{"compound": "monoclinic HfO2", "space_group": "P21/c", "system": "Ta_i defect, lowest-energy configuration for each charge state", "method": "HSE06", "remark": "the supercell may bias an open shell's anisotropy; not checked against measurements", "minimum principal component of the elastic dipole tensor for q = 0 (positive = expansive) [eV]": 5.0, "middle principal value of the elastic dipole tensor Pij at q = 0 (positive = expands the crystal) [eV]": 16.4, "largest principal value of the elastic dipole tensor in charge state 0 (positive for lattice expansion) [eV]": 27.0}
{"compound": "TiSi2", "space_group": "Cmcm", "system": "Ag migration by the vacancy mechanism, on Si's site, paired with a vacancy of Si, axes a < c < b", "method": "r2SCAN", "QTAIM charge of Ag in the ground-state configuration [e]": -0.57, "μ(Ag) in the lowest-energy state [μ_B]": 0, "relaxation volume Ω_rel of the lowest-energy state [Å³]": 2.4, "closest Ag-Si contact in the lowest-energy structure [Å]": 2.53, "closest Ag-Ti contact in the lowest-energy structure [Å]": 2.75}
{"compound": "(2×2) phase of fcc-site O on Ir(111) at 1/4 ML coverage", "system": "C atom (in CO; bonded to O, and to Ir of the surface) of reacted Cr(CO)6 (split into C4CrO4 (on Ir), CO2 (with O from the slab, with no bond to the surface) and CO (on Ir)), areal coverage of 0.98 per square nanometer", "method": "r2SCAN ΔSCF on r2SCAN+rVV10 geometries", "remark": "its lab check passed, but had no case like this; other products may be lower", "C 1s core-level binding energy relative to EF (calibrated against one experimental peak) [eV]": 286.12}
{"compound": "θ-TaN(0001) terminated by a full layer of NH at the sites of the next N layer", "system": "reaction N-Ta(NMe2)4* + H → N-Ta(NMe2)3(NMeCH2)* + H2 (hydrogen abstraction by a radical; following N-H* + Ta(NMe2)5 → N-Ta(NMe2)4* + HNMe2; the grafted Ta is bonded to one N of the surface), periodic surface cell, 0.89 nm²", "method": "r2SCAN+rVV10", "remark": "not checked against measurements; its electronic state is in doubt", "transition-state energy relative to the separated reactants [eV]": -0.12, "reverse barrier from the adsorbed products [eV]": 0.78, "overall activation energy, largest rise from any state to a later one, with desorption included [eV]": 0.06}